{"formula": "amorphous SiO2 surface with OH at an areal density of 4.1 nm⁻²", "case": "Zr atom (in ClZr; bonded to Cl, and to 3 O of the surface) of the adsorbed product of the step O-H* + (O)2ZrCl2* → (O)3ZrCl* + HCl (earlier: ZrCl4 binds at O-H and loses Cl as HCl, then the grafted group loses Cl as HCl to another O-H), θ = 0.69 nm⁻²", "xc": "r²SCAN ΔSCF on r²SCAN+rVV10 geometries", "remark": "not checked against measurements; one small patch, and a learned potential made the glass; the surface is metastable, as it has a lower form; the product may have lower forms; less sure for a transition metal in a compound", "Zr 3d5/2 binding energy shift relative to Zr bonded to 4 Cl in gas-phase ZrCl4 [eV]": -0.85, "ΔBE_initial(Zr 3d5/2) vs. Zr bonded to 4 Cl in ZrCl4(g) [eV]": -0.54, "final-state effect on the Zr 3d5/2 core-electron binding energy shift from Zr bonded to 4 Cl in gaseous ZrCl4 [eV]": -0.31}
{"formula": "tetragonal (P42/nmc) ZrO2 with Ge on 6.25% of the cation sites", "case": "clamped to the polar phase's (001) plane at -3% biaxial strain, in its own lowest orientation, one quasi-random Zr30Ge2O64 cell", "xc": "HSE06 on r²SCAN+rVV10 geometries", "remark": "the same calculation in r2SCAN+rVV10 missed its lab check", "film energy relative to the polar orthorhombic phase (Pca2_1) film [meV per formula unit]": -47.1}
{"formula": "interstitial O near the interface of SiO2 on Si3N4", "case": "3.2 Å into the amorphous Si3N4 from interface 1, bonded to 2 Si at charge 0, bonded to 2 Si at charge -2", "xc": "HSE06", "remark": "one site in one model", "net spin moment, q = 0 [Bohr magnetons]": 0.00, "d_min of the O atom (bond to Si, q = 0) [Å]": 1.604, "Q(O) from IAO analysis, charge state 0 [e]": -0.90}
{"formula": "the aqueous equilibrium [Cu(H2O)4]⁺ + SO3²⁻ ⇌ [Cu(SO3)(H2O)]⁻ + 3 H2O", "case": "ligand, in any protonation state: sulfite", "xc": "ωB97M-V/C-PCM//B3LYP-D4 with no outer waters", "remark": "the same calculation in ωB97M-V/SMD missed its lab check", "binding constant expressed as log10 K at 25 °C": 14.1}
{"formula": "[Cu(C3H3N2)2]- (solvent: water)", "case": "linear, singlet, ligand bound by 2 ring N; ligand, in any protonation state: imidazole", "xc": "ωB97M-V/SMD//B3LYP-D4 with no outer waters", "IAO charge on Cu [e]": 0.64, "mean intrinsic atomic orbital charge per imidazole ligand [e]": -0.82}
{"formula": "reaction TaCp(CO)4(g) + 2 SiH4(g) → TaSi2(s) + 5/3 CH3CHCH2(g) + 4 CO(g) + 3/2 H2(g)", "xc": "r²SCAN+rVV10//rev-vdW-DF2", "remark": "this method missed its lab check, putting depositions too far uphill", "E_elec(products) − E_elec(reactants) [eV]": 0.94, "Δ_rG at 200 °C, p_i = 1 bar for every gas [eV]": -1.85, "Δ_rG at 300 °C, p_i = 1 bar for every gas [eV]": -2.45, "Δ_rG at 400 °C, p_i = 1 bar for every gas [eV]": -3.04}
{"formula": "HfSiO4 on Si(001)", "case": "Si dangling bond (backed by three Si) (charge +1; 1.0 Å into the Si from the interface; nearest its centre are Si at 0.0 Å, Si at 2.3 Å and Si at 2.3 Å) in a stack", "xc": "PBEsol on HSE06 geometries", "remark": "atoms' shifts narrowly missed their lab check; one small model of the interface", "defect-induced initial-state Si 2p CLS of a single atom at 0.0 Å from the centre of the defect [eV]": 1.39, "change in Si 2p binding energy on introducing the defect (initial-state model, single atom, lower in value of 2 kinds of site 2.3 Å from the defect centre) [eV]": 0.50, "defect-induced Si 2p core-level binding energy shift (initial-state approximation, single atom at 2.3 Å from the defect centre, higher-valued of 2 groups there) [eV]": 0.56, "defect-induced initial-state Si 2p CLS of a single atom at 2.4 Å from the centre of the defect [eV]": 0.42, "mean initial-state Si 2p core-electron binding energy shift (ΔCEBE) induced by the defect on 2 atoms lying 3.1 Å from its centre [eV]": 0.47, "defect-induced initial-state O 1s CLS of a single atom at 3.2 Å from the centre of the defect [eV]": 0.28}
{"formula": "amorphous In-Ga-Zn-O (In:Ga:Zn = 5:1:3)", "case": "In atom (bonded to 5 O; to 6 O without the defect; 3.84 Å from the defect) at an O vacancy holding one H (charge +1; as H on metal; the missing O was bonded to 3 In and 1 Zn; nearest metals In at 1.9 Å, In at 2.5 Å, In at 2.5 Å, Zn at 2.6 Å and In at 3.3 Å)", "xc": "r2SCAN", "remark": "not checked against measurements; a learned potential made the glass; includes a lasting rearrangement of the glass; without the cell's charged background, about 0.2 eV higher per unit of positive charge; with the core hole its sign may differ", "initial-state ΔBE(In 1s) vs. the In mean in the defect-free film [eV]": -0.11, "initial-state indium 1s core-electron binding energy minus that of the same atom without the defect [eV]": -0.15}
{"formula": "gas-phase ion-pair formation e⁻ + GeH3(vinyl) → GeH2(vinyl)⁺ + H⁻ + e⁻", "xc": "ωB97M-V//ωB97X-D3(BJ)", "remark": "not checked against measurements", "thermodynamic threshold energy at 0 K [eV]": 9.81}
{"formula": "oxidation of the Ge–Si linkage in the SiGe model compound Ge(SiH3)(OH)2–SiH3 with AcOOH in H2O", "case": "explicit solvation by 3 extra waters, 1 molar etchant, oxidation in more than one elementary step", "xc": "PBE0-D3(BJ)/SMD//B3LYP-D4", "remark": "this method missed its lab check", "ΔG of the product complex vs. separated reactants (25 °C) [kJ mol⁻¹]": -427.3}
{"formula": "pristine iridium (111) substrate", "case": "surface Ir atom (bonded to 9 Ir, and to O of the adsorbate; 0.1 Å above the adsorbate-free surface's top heavy atom; one of 3 alike) beside reacted N2O (split into N2 (on Ir) and O (on Ir)), θ = 0.98 nm⁻²", "xc": "PBEsol ΔSCF on r²SCAN+rVV10 geometries", "remark": "other products may be lower", "Ir 4f7/2 binding energy (referenced to the Fermi level, calibrated to one measured line) [eV]": 60.58, "Ir 4f7/2 CLS relative to the substrate component [eV]": -0.23}
{"formula": "wurtzite AlN with 25% B on the cation sublattice, the B atoms occupying only every other basal plane", "case": "Al36B12N48 cell at zero stress, uniform ferroelectric switching through the h-BN-like structure", "xc": "r²SCAN+rVV10", "remark": "this method missed its lab check; real films switch at far lower fields", "intrinsic coercive field from the maximum slope of the switching path, forward [MV/cm]": 69.7, "backward intrinsic coercive field (maximum-slope estimate from the switching path) [MV/cm]": 65.2}